Simulation summary

Calculations on Rb2AsOF5 [I4mm] with r²SCAN + SOC yield a SOC-induced valence-band spin splitting of 0.00 meV and a spin-splitting energy ΔE (CB) of 0.00 meV.

With r²SCAN + SOC, we obtain for CaGa2Se4O12 [P-1] a SOC-induced valence-band spin splitting of 0.00 meV, a valence-band spin-splitting strength αv of 0.00 eV Å, a spin-splitting energy ΔE (CB) of 0.00 meV and a spin-splitting coefficient α for conduction electrons of 0.00 eV Å.

Calculations on CsGe [I41/acd] with r²SCAN + SOC yield a SOC-induced valence-band spin splitting of 0.00 meV, a valence-band spin-splitting strength αv of 0.00 eV Å, a spin-splitting energy ΔE (CB) of 0.00 meV and a spin-splitting coefficient α for conduction electrons of 0.00 eV Å.

Calculations on the cadmium gallium chloride CdGaCl5 [C2/c] with r²SCAN + SOC yield a SOC-induced valence-band spin splitting of 0.00 meV, a valence-band spin-splitting strength αv of 0.00 eV Å, a spin-splitting energy ΔE (CB) of 0.00 meV and a spin-splitting coefficient α for conduction electrons of 0.00 eV Å.

With r²SCAN + SOC, we obtain for PtHgTeO6 [P-31c] a SOC-induced valence-band spin splitting of 0.00 meV, a valence-band spin-splitting strength αv of 0.00 eV Å, a spin-splitting energy ΔE (CB) of 0.00 meV and a spin-splitting coefficient α for conduction electrons of 0.00 eV Å.

With r²SCAN + SOC, we obtain for C20H10La2O18 [P-1] a SOC-induced valence-band spin splitting of 0.00 meV, a valence-band spin-splitting strength αv of 0.00 eV Å, a spin-splitting energy ΔE (CB) of 0.00 meV and a spin-splitting coefficient α for conduction electrons of 0.00 eV Å.

With r²SCAN + SOC, we obtain for Rb2SeBr2Cl4 [I4/mmm] a SOC-induced valence-band spin splitting of 0.00 meV, a valence-band spin-splitting strength αv of 0.00 eV Å, a spin-splitting energy ΔE (CB) of 0.00 meV and a spin-splitting coefficient α for conduction electrons of 0.00 eV Å.

With r²SCAN + SOC, we obtain for the rubidium gold silicide Rb3AuSi4 [Pmmn] a SOC-induced valence-band spin splitting of 0.00 meV, a valence-band spin-splitting strength αv of 0.00 eV Å, a spin-splitting energy ΔE (CB) of 0.00 meV and a spin-splitting coefficient α for conduction electrons of 0.00 eV Å.

Calculations on Ca2Al(OH)6I·2H2O [P1] with r²SCAN + SOC yield a SOC-induced valence-band spin splitting of 21 meV, a valence-band spin-splitting strength αv of 0.11 eV Å and a spin-splitting energy ΔE (CB) of 0.00 meV.

Calculations on the yttrium scandium sulfide Y3ScS6 [R-3] with r²SCAN + SOC yield a SOC-induced valence-band spin splitting of 0.00 meV, a valence-band spin-splitting strength αv of 0.00 eV Å, a spin-splitting energy ΔE (CB) of 0.00 meV and a spin-splitting coefficient α for conduction electrons of 0.00 eV Å.

Calculations on the barium calcium zirconium oxide BaCaZr2O6 [Cmmm] with r²SCAN + SOC yield a SOC-induced valence-band spin splitting of 0.00 meV, a valence-band spin-splitting strength αv of 0.00 eV Å, a spin-splitting energy ΔE (CB) of 0.00 meV and a spin-splitting coefficient α for conduction electrons of 0.00 eV Å.

With r²SCAN + SOC, we obtain for the iron ruthenium phosphide FeRuP4 [P2/m] a SOC-induced valence-band spin splitting of 0.00 meV, a valence-band spin-splitting strength αv of 0.00 eV Å, a spin-splitting energy ΔE (CB) of 0.00 meV and a spin-splitting coefficient α for conduction electrons of 0.00 eV Å.

Calculations on BaSnP2Se8 [P-3] with r²SCAN + SOC yield a SOC-induced valence-band spin splitting of 0.00 meV, a valence-band spin-splitting strength αv of 0.00 eV Å, a spin-splitting energy ΔE (CB) of 0.00 meV and a spin-splitting coefficient α for conduction electrons of 0.00 eV Å.

With r²SCAN + SOC, we obtain for Tl5Te2Cl [I4/mcm] a SOC-induced valence-band spin splitting of 0.00 meV, a valence-band spin-splitting strength αv of 0.00 eV Å, a spin-splitting energy ΔE (CB) of 0.00 meV and a spin-splitting coefficient α for conduction electrons of 0.00 eV Å.

Calculations on C12H8BrF3N2O3 [P-1] with r²SCAN + SOC yield a SOC-induced valence-band spin splitting of 0.00 meV, a valence-band spin-splitting strength αv of 0.00 eV Å, a spin-splitting energy ΔE (CB) of 0.00 meV and a spin-splitting coefficient α for conduction electrons of 0.00 eV Å.

Calculations on C6H5N3O4 [P-1] with r²SCAN + SOC yield a SOC-induced valence-band spin splitting of 0.00 meV, a valence-band spin-splitting strength αv of 0.00 eV Å, a spin-splitting energy ΔE (CB) of 0.00 meV and a spin-splitting coefficient α for conduction electrons of 0.00 eV Å.

Calculations on La3Y2Ga3O12 [Ia-3d] with r²SCAN + SOC yield a SOC-induced valence-band spin splitting of 0.00 meV, a valence-band spin-splitting strength αv of 0.00 eV Å, a spin-splitting energy ΔE (CB) of 0.00 meV and a spin-splitting coefficient α for conduction electrons of 0.00 eV Å.

Calculations on the lanthanum gallium telluride LaGaTe2 [R-3m] with r²SCAN + SOC yield a SOC-induced valence-band spin splitting of 0.00 meV, a valence-band spin-splitting strength αv of 0.00 eV Å, a spin-splitting energy ΔE (CB) of 0.00 meV and a spin-splitting coefficient α for conduction electrons of 0.00 eV Å.

Calculations on RbInH2 [Pnma] with r²SCAN + SOC yield a SOC-induced valence-band spin splitting of 0.00 meV, a valence-band spin-splitting strength αv of 0.00 eV Å, a spin-splitting energy ΔE (CB) of 0.00 meV and a spin-splitting coefficient α for conduction electrons of 0.00 eV Å.

Calculations on C15H16F3NO4 [P-1] with r²SCAN + SOC yield a SOC-induced valence-band spin splitting of 0.00 meV, a valence-band spin-splitting strength αv of 0.00 eV Å, a spin-splitting energy ΔE (CB) of 0.00 meV and a spin-splitting coefficient α for conduction electrons of 0.00 eV Å.

Calculations on the potassium cobalt rhodium selenide K3CoRh2Se6 [C2/m] with r²SCAN + SOC yield a SOC-induced valence-band spin splitting of 0.00 meV, a valence-band spin-splitting strength αv of 0.00 eV Å, a spin-splitting energy ΔE (CB) of 0.00 meV and a spin-splitting coefficient α for conduction electrons of 0.00 eV Å.

Calculations on the sodium gallium vanadium oxide NaGa2VO6 [C2/c] with r²SCAN + SOC yield a SOC-induced valence-band spin splitting of 0.00 meV, a valence-band spin-splitting strength αv of 0.00 eV Å, a spin-splitting energy ΔE (CB) of 0.00 meV and a spin-splitting coefficient α for conduction electrons of 0.00 eV Å.

With r²SCAN + SOC, we obtain for BiSiF7 [P21] a SOC-induced valence-band spin splitting of 7 meV and a spin-splitting energy ΔE (CB) of 100 meV.

Calculations on the barium hafnium selenide Ba3Hf2Se7 [Cmmm] with r²SCAN + SOC yield a SOC-induced valence-band spin splitting of 0.00 meV, a valence-band spin-splitting strength αv of 0.00 eV Å, a spin-splitting energy ΔE (CB) of 0.00 meV and a spin-splitting coefficient α for conduction electrons of 0.00 eV Å.

With r²SCAN + SOC, we obtain for tetragonal AlNaH4 a SOC-induced valence-band spin splitting of 0.00 meV, a valence-band spin-splitting strength αv of 0.00 eV Å, a spin-splitting energy ΔE (CB) of 0.00 meV and a spin-splitting coefficient α for conduction electrons of 0.00 eV Å.

With r²SCAN + SOC, we obtain for FrAs4O6Br [P6/mmm] a SOC-induced valence-band spin splitting of 0.00 meV, a valence-band spin-splitting strength αv of 0.00 eV Å, a spin-splitting energy ΔE (CB) of 0.00 meV and a spin-splitting coefficient α for conduction electrons of 0.00 eV Å.

Calculations on the lanthanum beryllium thorium nitride LaBeThN3 [P2_1/m] with r²SCAN + SOC yield a SOC-induced valence-band spin splitting of 0.00 meV, a valence-band spin-splitting strength αv of 0.00 eV Å, a spin-splitting energy ΔE (CB) of 0.00 meV and a spin-splitting coefficient α for conduction electrons of 0.00 eV Å.

With r²SCAN + SOC, we obtain for LiMg2ReH6 [R-3m] a SOC-induced valence-band spin splitting of 0.00 meV, a valence-band spin-splitting strength αv of 0.00 eV Å, a spin-splitting energy ΔE (CB) of 0.00 meV and a spin-splitting coefficient α for conduction electrons of 0.00 eV Å.

With r²SCAN + SOC, we obtain for BaRb4Si3O9 [Ama2] a SOC-induced valence-band spin splitting of 2 meV and a spin-splitting energy ΔE (CB) of 0.00 meV.

Calculations on C5H8O4 [C2/c] with r²SCAN + SOC yield a SOC-induced valence-band spin splitting of 0.00 meV, a valence-band spin-splitting strength αv of 0.00 eV Å, a spin-splitting energy ΔE (CB) of 0.00 meV and a spin-splitting coefficient α for conduction electrons of 0.00 eV Å.

With r²SCAN + SOC, we obtain for trirutile-type Al2TeO6 a SOC-induced valence-band spin splitting of 0.00 meV, a valence-band spin-splitting strength αv of 0.00 eV Å, a spin-splitting energy ΔE (CB) of 0.00 meV and a spin-splitting coefficient α for conduction electrons of 0.00 eV Å.

With r²SCAN + SOC, we obtain for the cesium titanium sulfide Cs4TiS4 [P4_2/nmc] a SOC-induced valence-band spin splitting of 0.00 meV, a valence-band spin-splitting strength αv of 0.00 eV Å, a spin-splitting energy ΔE (CB) of 0.00 meV and a spin-splitting coefficient α for conduction electrons of 0.00 eV Å.